{"formula": "GaBr2O4(ClO2)", "sg": "P2_1/m", "xc": "r²SCAN", "magnetization M [μ_B/atom]": 0.00}
{"formula": "wurtzite BeO", "sg": "P63mc", "xc": "r²SCAN", "magnetization M [μ_B/atom]": 0.00}
{"formula": "Cs3GaWO6", "sg": "P2", "xc": "r²SCAN, of the electrons alone, at long wavelengths", "n": 1.673, "birefringence δ": 0.025}
{"formula": "ZnPdCl5", "sg": "I-4", "xc": "GGA-PBE", "ΔHf [eV/atom]": -0.70}
{"formula": "CdCl2-type CdBr2", "xc": "r²SCAN+rVV10", "mass density [g/cc]": 5.24, "formation energy with respect to competing phases [meV per atom]": -110, "cohesive energy Ec [eV/atom]": 2.48, "experimental value": "density = 5.19 g/cm³ (298 K), cohesive energy = 155 kcal/mol, or 2.24 eV per atom (total bonding energy per mole of formula units)"}
{"formula": "Li2BrCl", "sg": "R-3m", "xc": "HSE", "calculated bandgap energy [eV]": 6.36}
{"formula": "K4BaBi2", "sg": "R-3m", "xc": "r²SCAN", "magnetization M [μ_B/atom]": 0.00}
{"formula": "Ba4MgCd3", "sg": "Im-3m", "xc": "linear response in PBEsol", "electron-phonon mass enhancement parameter λ": 0.43}
{"formula": "ThAu2Ga2", "sg": "I4/mmm", "xc": "GGA-PBEsol", "ΔHf [eV/atom]": -0.58}
{"formula": "321 MAX phase Nb3CAs2", "case": "wavelength: 633, thickness: 10", "xc": "r²SCAN+rVV10", "yellowness (b*)": 1, "chroma": 1, "integrated solar absorptance A_sol of an optically flat surface [%]": 46, "visible light transmittance of a film 10 nm thick [%]": 24, "width of the spectral range with hyperbolic behavior [eV]": 0.00, "reflectance difference between polarizations at 633 nm [points]": 18}
{"formula": "KLiAu2I4", "sg": "I222", "xc": "r²SCAN+rVV10", "mass density [g/cc]": 5.57, "cohesive energy Ec [eV/atom]": 2.76}
{"formula": "shandite-type Pd3Pb2S2", "xc": "r²SCAN+rVV10", "cell volume per atom [Å^3/atom]": 20.4}
{"formula": "LaAgCdP2", "sg": "P3m1", "xc": "r²SCAN+rVV10", "mass density [g/cc]": 6.29, "formation energy with respect to competing phases [meV per atom]": -19, "cohesive energy Ec [eV/atom]": 3.99}
{"formula": "NaIrSeS", "sg": "P3m1", "xc": "r²SCAN", "cell volume per atom [Å^3/atom]": 19.3}
{"formula": "Y2Cu2Cd", "sg": "P4/mbm", "xc": "r²SCAN", "magnetization M [μ_B/atom]": 0.06}
{"formula": "anticotunnite Mg2Si", "xc": "r²SCAN", "mass density [g/cc]": 2.17, "formation energy with respect to competing phases [meV per atom]": 89, "cohesive energy Ec [eV/atom]": 2.81, "density of states at the Fermi level [per eV per atom]": 0.12, "experimental value": "Mg2Si (fluorite, Fm-3m): density = 1.95 g/cm³ (calculated from lattice constant)"}
{"formula": "BaIn2Sb2", "sg": "P6_3/mmc", "xc": "r²SCAN+rVV10", "cell volume per atom [Å^3/atom]": 35.3}
{"formula": "Nd2Mg3O2Br8", "sg": "P-3m1", "case": "temperature: 300", "xc": "Boltzmann equation in r²SCAN+rVV10", "BTE-calculated mean phonon thermal conductivity κph at room temperature using the r²SCAN functional [W/m·K]": 4.26, "lowest directional κL at room temperature (r2SCAN, phonon BTE) [W/m·K]": 0.38, "lattice thermal conductivity anisotropy ratio κ_max/κ_min at room temperature (BTE, r2SCAN)": 16.17, "r2SCAN Boltzmann-equation mean phonon linewidth relative to frequency at room temperature [%]": 4.3, "ratio of coherence conductivity κc to total lattice thermal conductivity κL at room temperature (BTE with the r2SCAN functional) [%]": 3}
{"formula": "ScBe", "sg": "Pm-3m", "xc": "r²SCAN", "magnetization M [μ_B/atom]": 0.00}
{"formula": "Nb3Co3Sb4", "sg": "I-43d", "xc": "r²SCAN+rVV10", "cell volume per atom [Å^3/atom]": 17.1}
{"formula": "LaTiVO6", "sg": "Pna21", "xc": "r²SCAN", "mass density [g/cc]": 5.12, "formation energy with respect to competing phases [meV per atom]": 88, "cohesive energy Ec [eV/atom]": 6.58}
{"formula": "Li2Pt3Al6", "sg": "P-3m1", "xc": "r²SCAN", "magnetization M [μ_B/atom]": 0.00}
{"formula": "CsBaBi", "sg": "Pnma", "case": "temperature: 300", "xc": "Boltzmann equation in r²SCAN+rVV10", "isotropically averaged lattice contribution to the thermal conductivity at room temperature (vdW-corrected r2SCAN) [W/m·K]": 0.70}
{"formula": "LiLaI2", "sg": "P-6m2", "xc": "r²SCAN+rVV10", "magnetization M [μ_B/atom]": 0.00}